NiCr2S4 (C2/m) was studied in GGA-PBEsol, where its theoretical E_gap equals 0.0 eV. Within vdW-DF-C09, Mn2C (P63/mmc) (using the Mn2N cell parameters) is found to have a theoretical E_gap of 0.0 eV. Within HSE06 hybrid DFT, NbWMn2 (P4/mmm) (P4/mmm configuration, 67% heteroatomic pairs) is found to have a theoretical E_gap of 0.0 eV. BiSbOSe2 (Cmc21) was studied in HSE06 hybrid DFT, where its theoretical E_gap equals 0.9 eV. scheelite zirconium germanate (biaxially strained by -1.5% in the (001) plane) was studied in GGA-PBEsol, where its theoretical E_gap equals 4.0 eV. Hf4AuCu2Ga (R-3m) was studied in GGA-PBEsol, where its theoretical E_gap equals 0.0 eV. Within HSE12s, Rb2LaReN4 (I-4) (P = 0.5 GPa) is found to have a theoretical E_gap of 2.9 eV. Within r2SCAN meta-GGA, TiMo2AlC2 (P63/mmc) is found to have a theoretical E_gap of 0.0 eV. Within r2SCAN-L, WGe (P4/nmm) is found to have a theoretical E_gap of 0.0 eV. C2N2Se3 (Pnma) was studied in MN15-L, where its theoretical E_gap equals 2.6 eV. Within GGA-PBEsol, ZrMnIr (Imma) (+1.5% equibiaxial strain in (001), other strain components zero) is found to have a theoretical E_gap of 0.0 eV. Within rMS-RPBEl, SrMoS3 (Pm-3m) is found to have a theoretical E_gap of 0.0 eV. ordered Hf1.5Ti0.5Pt3 (Amm2) (biaxially strained by +0.5% in the (001) plane) was studied in mBEEF, where its theoretical E_gap equals 0.0 eV. Within r2SCAN meta-GGA, V7Mo2 (C2/m) (at 6 GPa) is found to have a theoretical E_gap of 0.0 eV. Na2AlH5 (P4/mmm) was studied in HSE06 hybrid DFT, where its theoretical E_gap equals 2.9 eV. La2CoCrO6 (R-3) was studied in HSE06 hybrid DFT, where its theoretical E_gap equals 3.1 eV. Nb2MoWSe8 (Pm) (+1% biaxial strain in the (001) plane) was studied in r2SCAN+D3(BJ), where its theoretical E_gap equals 0.0 eV. Within DFT-LDA, LaYRh2In4 (C2/m) (P = 3 GPa) is found to have a theoretical E_gap of 0.0 eV. NaFeClBr3 (P1) was studied in HSE06 hybrid DFT, where its theoretical E_gap equals 3.3 eV. Within HSE06 hybrid DFT, HfSn2SSe5 (P3m1) is found to have a theoretical E_gap of 1.3 eV. Within DD-r2SCANH+SOC, barium fluoride (P4/nmm) (uniaxial [110] strain of -1.5%) is found to have a theoretical E_gap of 11.2 eV. In the lab, unstrained BaF2 (Fm-3m) shows a band gap of 10.59 eV. Within HSE06 hybrid DFT, Sr2YO3 (P-3m1) (P3m1 configuration, 33% heteroatomic pairs) is found to have a theoretical E_gap of 0.0 eV. La3Pd2O7 (I4/mmm) was studied in AM05+SOC, where its theoretical E_gap equals 0.0 eV. MgSnSb2O8 (C2/m) was studied in DD-PBE0, where its theoretical E_gap equals 3.2 eV. Within PBEsol+DMFT, RuNiPd4 (Amm2) is found to have a theoretical E_gap of 0.0 eV. Within vdW-DF2, ordered Ga0.75Al0.25Se0.75S0.25 (P3m1) (P = 4.5 GPa) is found to have a theoretical E_gap of 1.0 eV. moganite (SiO2) (C2/c) (+3% uniaxial strain along [100]) was studied in HSE06 hybrid DFT, where its theoretical E_gap equals 7.7 eV. As measured, unstrained SiO2 (amorphous, fused silica) has a band gap of 8.9 eV. SnSb2Te4 (R-3m) was studied in TPSS, where its theoretical E_gap equals 0.3 eV. Within HSE06+D3(BJ), TiTa2SnS8 (P2/m) (using the TiTa2VS8 cell parameters) is found to have a theoretical E_gap of 0.0 eV. ZrTeSe (P-3m1) (using the PdTeSe cell parameters) was studied in vdW-DF-cx, where its theoretical E_gap equals 0.0 eV. titanium(II) sulfide (P-6m2) (+2.4% equibiaxial strain in (11-20), other strain components zero) was studied in GFN1-xTB (tight binding), where its theoretical E_gap equals 0.0 eV. Zr2Mo2C3 (R-3m) was studied in HSE06 hybrid DFT, where its theoretical E_gap equals 0.0 eV.